Calculated properties

HSE06 on r2SCAN+rVV10 geometries predicts that a bilayer of GaSe-type GaInS2 (S-Ga-In-S from the bottom) on HfSe2 in AbC BaaB stacking (atomic planes listed from the bottom, A/B/C for anions, layers strained to share one in-plane unit cell) (remark: not checked against measurements) has a VBM at Γ relative to the vacuum level above of -6.479 eV, a wavefunction weight on layer 1 from the bottom at the valence band edge E_v of 100 %, a wavefunction weight on layer 2 from the bottom at the valence band edge E_v of 0.00 %, a CBM at M vs. vacuum (top surface) of -5.281 eV, a layer-projected weight of the conduction band minimum (CBM) on layer 1 from the bottom of 100 % and a layer-projected weight of the conduction band minimum (CBM) on layer 2 from the bottom of 0.00 %. HSE06 on r2SCAN+rVV10 geometries gives a WSe2 multilayer of 6 layers stacked AbA/CaC/BcB/CaC/AbA/BcB from the bottom up (registry given bottom first, anions in caps) (remark: not checked against measurements) a VBM at Γ relative to the vacuum level above of -5.306 eV, a wavefunction weight on layer 1 from the bottom at the valence band edge E_v of 2 %, a wavefunction weight on layer 2 from the bottom at the valence band edge E_v of 7 %, a wavefunction weight on layer 3 from the bottom at the valence band edge E_v of 14 %, a wavefunction weight on layer 4 from the bottom at the valence band edge E_v of 30 % and a wavefunction weight on layer 5 from the bottom at the valence band edge E_v of 36 %. rev-vdW-DF2 gives a bilayer of GaSe-type Ga2SSe (Se-Ga-Ga-S from the bottom) on SnS2 in AbC AbbA stacking (sites lettered from the bottom, anions in capitals, strained to a common lattice) (remark: not checked against measurements) a VBM relative to the vacuum level above of -6.239 eV and a conduction band minimum relative to the top vacuum level of -5.607 eV. rev-vdW-DF2 predicts that a bilayer of PtSSe (Se-Pt-S from the bottom) on H-MoTe2 in AbA CaB stacking (atomic planes listed from the bottom, A/B/C for anions, layers strained to share one in-plane unit cell) (remark: not checked against measurements) has a VBM relative to the vacuum level above of -5.960 eV and a conduction band minimum relative to the top vacuum level of -5.101 eV. HSE06 on r2SCAN+rVV10 geometries gives SnS-type Pb2STe monolayer, PbS side up and PbTe side down (relaxed from a polar initial structure) (remark: not checked against measurements; another form is lower than the polar one) a valence band maximum relative to the vacuum above (at X) of -4.329 eV and a conduction band minimum relative to the vacuum above (at 0.11 of the way from X to S) of -2.838 eV.